Computed values

| crystal | symmetry | case | method | remark | result |
|---|---|---|---|---|---|
| (10-10) trigonal NiAgCu4 surface | P-3m1 | film thickness 6.7 Å | DFT-PBEsol | - | surface energy per unit area 1.64 J m⁻² |
| (11-20) trigonal MoCo3Si5 surface | P3m1 | film thickness 5.7 Å | HISS | - | theoretical bandgap energy 0.00 eV |
| monoclinic NbPt6Ni2 | C2/m | - | DFT-r2SCAN | - | cell volume per atom 14.5 Å³ per atom |
| anticotunnite Li2S | - | neutral Li vacancy (VLi) (4-fold site), 48-site supercell, μ_Li at the Li-rich limit | optPBE-vdW | doubtful: it includes the strain energy of another functional's geometry | formation energy E_f 3.07 eV |
| SnGeSi10 | Pmm2 | P substituting for Si (site 8 of 10), 1 in 20 | DFT-PBEsol | doubtful | net magnetic moment of the simulation cell (spin only) 0.093 μ_B; highest spin moment of any atom 0.011 μ_B |
| D022 TaAl3 | I4/mmm | Pd substitutional on Ta (PdTa), 1/9 substitution | DFT-HSE06 | - | substitution energy 0.24 eV |
| fluorite-type PtAl2 | Fm-3m | Lu substituting for Pt, 1 in 16 | DFT-r2SCAN | - | density of states N(E) averaged over approximately EF ± 0.4 eV 0.358 states/eV per atom |
| (1 0 0) tetragonal ordered InAs0.5Sb0.5 surface | P4/nmm | film thickness 11.3 Å | HISS | - | electron work function 4.35 eV |
| ZrPd2Zn2 | P4/mbm | (101) surface, 10.6 Å film | BEEF-vdW | - | density of states N(E) averaged over approximately EF ± 0.2 eV 0.644 states/eV per atom |
| YCu2Zn | Pnma | (100) surface, 10.2 Å film | DFT (LDA) | - | electron work function 3.98 eV |
| (0 1 0) orthorhombic Na3Sr2CaSb2Bi surface | Amm2 | film thickness 20.9 Å | DFT-PBEsol | - | VBM depth below vacuum 2.72 eV |
| Au8Al3 | R-3c | - | SevenNet-l3i5 (machine-learned potential) | - | formation energy from the elements -0.29 eV/atom |
| V2WFe | Fm-3m | neutral Fe vacancy, 32-atom cell, from the pure elements | DFT-r2SCAN | - | formation energy E_f 2.99 eV |
| Sc3ZnAl3Ge2 | P31m | Si substituting for Ge, 1 in 6 | r2SCAN+SOC | - | density of states N(E) averaged over approximately EF ± 0.4 eV 0.431 states/eV per atom |
| triclinic In3Ga3AlSb7 | P1 | neutral Al interstitial (Al_i), pure-element reservoirs, 28-atom supercell | MS-PBEl | doubtful: it includes the strain energy of another functional's geometry | formation energy E_f 1.87 eV |
| (11-20) rhombohedral Mg2LaAu4Zn surface | R-3m | film thickness 9.0 Å | DFT-HSE06 | - | density of states N(E) averaged over approximately EF ± 0.2 eV 0.477 states/eV per atom |